First-principles data

Task: estimate the HSEsol result for MgSc2PbO6 in P-6m2.
Answer: theoretical E_gap 1.92 eV